Calculated properties

Within SevenNet-0+D3(BJ) (machine-learned potential), Rb2SrCaAsP (space group Pm) (+3% uniaxial strain along [100]) is found to have a strain energy of 1.412 meV/atom and an axial stress under uniaxial loading (tensile positive) of 0.427 GPa. Within DFT (PBEsol), TiCo7 intermetallic (space group Fm-3m, cubic) (-0.75% (001) biaxial strain) is found to have a strain energy of 1.089 meV/atom and an average in-plane stress (σ_xx + σ_yy)/2 (tensile > 0) of -2.057 GPa. Within DFT (PBEsol), barium strontium titanium oxide (BaSr2Ti3O9) (space group P4/mmm, tetragonal) ((100) plane strained biaxially by +3%, remaining dimensions unchanged) is found to have a strain energy of 26.13 meV/atom and an average in-plane stress (σ_xx + σ_yy)/2 (tensile > 0) of 11.05 GPa. Co4PtNi4 intermetallic (space group I4/mmm, tetragonal) (-1.2% strain applied along the [100] axis) was studied in SevenNet-l3i5 (machine-learned potential), where its strain energy equals 1.452 meV/atom and its axial stress under uniaxial loading (tensile positive) equals -3.443 GPa. Within DFT (PBEsol), Ti3Ru3IrPt2Sn3 (space group Imm2) (+1.5% uniaxial strain along [100]) is found to have a strain energy of 1.604 meV/atom and an axial stress under uniaxial loading (tensile positive) of 2.265 GPa. Within r2SCAN+D3(BJ)-ATM, niobium diphosphide (space group C2/m, monoclinic) ((001) plane strained biaxially by +3%, remaining dimensions unchanged) is found to have a strain energy of 32.42 meV/atom and an average in-plane stress (σ_xx + σ_yy)/2 (tensile > 0) of 10.06 GPa. zinc tungstate (space group P2/c, monoclinic) (+2% [001] uniaxial strain, lateral dimensions fixed) was studied in DFT (PBEsol), where its strain energy equals 3.448 meV/atom and its axial stress under uniaxial loading (tensile positive) equals 5.452 GPa. CrPd6In intermetallic (space group P4/mmm, tetragonal) (+1.5% [100] uniaxial strain, lateral dimensions fixed) was studied in CHGNet 0.3.0 (machine-learned potential), where its strain energy equals 1.592 meV/atom and its axial stress under uniaxial loading (tensile positive) equals 2.092 GPa. silica (space group P6_322, hexagonal) (-1% strain applied along the [1-100] axis) was studied in r2SCAN meta-GGA, where its strain energy equals 0.567 meV/atom and its axial stress under uniaxial loading (tensile positive) equals -0.716 GPa. Within DFT (PBEsol), Ag2GeTe3 (space group Cmc2_1, orthorhombic) (-4.5% (100) biaxial strain) is found to have a strain energy of 24.26 meV/atom and an average in-plane stress (σ_xx + σ_yy)/2 (tensile > 0) of -2.216 GPa. Within PET-MAD-S 1.6 (machine-learned potential), palladium metaarsenate (space group P-31m, trigonal) ((10-10) plane strained biaxially by +1%, remaining dimensions unchanged) is found to have a strain energy of 2.195 meV/atom and an average in-plane stress (σ_xx + σ_yy)/2 (tensile > 0) of 3.304 GPa. IGZO (space group R3m, rhombohedral) (shear strain of +3% between the [11-20] and [1-100] directions) was studied in r2SCAN meta-GGA, where its strain energy equals 1.924 meV/atom and its σ_shear equals 1.758 GPa.